According to HSE06@PBE, indium gallium aluminum nitride (InGaAl2N4) (space group P3m1) (+0.5% strain applied along the [1-100] axis) has a computed direct band gap of 2.400 eV.

At the GW (G0W0 from PBE) level, AlBN2 (space group P3m1) ((0001) in-plane biaxial strain of -3%) shows a computed direct band gap of 6.010 eV.

At the HSE06@PBE level, lanthanum yttrium oxide (La3YO6) (space group P3m1) (-3% strain applied along the [1-100] axis) shows a computed direct band gap of 5.905 eV.

At the PBE level, HgGeSe2 (space group Pmn21) ((001) in-plane biaxial strain of -1.2%) (remark: doubtful: it relaxed to a cell whose proportions differ from the given one's by over 8%) shows a computed direct band gap of 0.685 eV.